r²SCAN-L gives LaNbP2 (space group R-3m) a ΔHf of -1.21 eV atom⁻¹.